{"compound": "Ag2ClBr", "space_group": "Fmm2", "system": "(100) surface, 11.2 Å film", "method": "GGA-PBEsol", "ionization potential (IP) [eV]": 6.09}
{"compound": "MgZn3O4", "system": "(100) film, about 11 Å thick, with Sn for the outermost Zn", "method": "r2SCAN meta-GGA", "ionization potential (IP) [eV]": 4.76}
{"compound": "(100) Cd1 Hg2 S1 Te2 surface", "space_group": "No. 36", "system": "13.3 Å thin film", "method": "HSE06 hybrid DFT", "ionization potential (IP) [eV]": 5.80}
{"compound": "BaCF", "space_group": "C2/m", "system": "(010) surface, 4.3 Å film", "method": "HSE06 hybrid DFT", "ionization potential (IP) [eV]": 5.17}
{"compound": "(101) Al1 Ga1 Se4 Sr1 surface", "space_group": "No. 125", "system": "4.8 Å thin film", "method": "r2SCAN meta-GGA", "ionization potential (IP) [eV]": 5.84}
{"compound": "strontium metatantalate", "system": "film with its surfaces parallel to the (010) planes, slab thickness of about 8 Å, indexed in the ordered cell, Ta atoms nearest the surface replaced with V", "method": "GGA-PBEsol", "ionization potential (IP) [eV]": 6.53}
{"compound": "(110) Br4 I2 Rb2 Ti1 surface", "space_group": "No. 12", "system": "12.4 Å thin film", "method": "r2SCAN meta-GGA", "ionization potential (IP) [eV]": 6.12}
{"compound": "Cu2GeSSe2", "space_group": "Cmc21", "system": "(100) surface, 17.3 Å film", "method": "vdW-DF2", "ionization potential (IP) [eV]": 5.17}
{"compound": "(001) iron trialuminide surface", "space_group": "No. 136", "system": "12.6 Å thin film", "method": "r2SCAN meta-GGA", "ionization potential (IP) [eV]": 3.98}
{"compound": "(010) Al3 As2 In1 P2 surface", "space_group": "No. 8", "system": "10.0 Å thin film", "method": "HSE06 hybrid DFT", "ionization potential (IP) [eV]": 5.89}
{"compound": "(100) Ge2 Hf1 O8 Sn1 surface", "space_group": "No. 44", "system": "9.8 Å thin film", "method": "r2SCAN meta-GGA", "ionization potential (IP) [eV]": 7.39}
{"compound": "Ge1 S2 Se4 Sn2", "system": "2D sheet", "method": "MS2", "ionization potential (IP) [eV]": 6.17}
{"compound": "Al1 Ga1 Se3", "system": "Sn-for-Ga substitution (Sn_Ga) in a sheet, 1 in every 6 substituted", "method": "r2SCAN meta-GGA", "ionization potential (IP) [eV]": 5.91}
{"compound": "(10-10) Ge1 Sn1 surface", "space_group": "No. 186", "system": "3.7 Å thick hydrogen-passivated film", "method": "DFT-LDA", "ionization potential (IP) [eV]": 4.96}
{"compound": "(100) Mg1 Pb1 S2 surface", "space_group": "No. 12", "system": "22.5 Å thin film", "method": "r2SCAN meta-GGA", "ionization potential (IP) [eV]": 4.53}
{"compound": "Mn2CoO6", "space_group": "C2/m", "system": "sheet, 1 layer", "method": "r2SCAN+D3(BJ)", "remark": "not the ground state", "ionization potential (IP) [eV]": 8.45}
{"compound": "Al1 Si1 Te1", "space_group": "No. 166", "system": "2D sheet, 2L", "method": "LDA+SOC", "ionization potential (IP) [eV]": 4.78}
{"compound": "(010) Ga2 N1 P1 surface", "space_group": "No. 8", "system": "3.5 Å thin film", "method": "DFT-LDA", "ionization potential (IP) [eV]": 5.82}
{"compound": "(100) Be1 Hg1 Te5 Zn3 surface", "space_group": "No. 44", "system": "4.3 Å thin film", "method": "GGA-PBEsol", "ionization potential (IP) [eV]": 4.97}
{"compound": "silver tetrachloroaurate", "system": "neutral Cl antisite on the Au site (Cl_Au) in a sheet, 36-site supercell", "method": "HSE06 hybrid DFT", "ionization potential (IP) [eV]": 7.82}
{"compound": "SrW2O6", "space_group": "C2/m", "system": "(010) surface, 13.2 Å film", "method": "r2SCAN meta-GGA", "ionization potential (IP) [eV]": 6.23}
{"compound": "Ga2Al2P3As", "space_group": "P3m1", "system": "(11-20) surface, 7.8 Å film", "method": "r2SCAN meta-GGA", "ionization potential (IP) [eV]": 5.85}
{"compound": "(010) Sn2 Te5 surface", "space_group": "No. 12", "system": "10.7 Å thin film", "method": "BEEF-vdW", "ionization potential (IP) [eV]": 4.76}
{"compound": "NaLuSe2", "space_group": "R-3m", "system": "(11-20) surface, 8.0 Å film", "method": "GGA-PBEsol", "ionization potential (IP) [eV]": 5.03}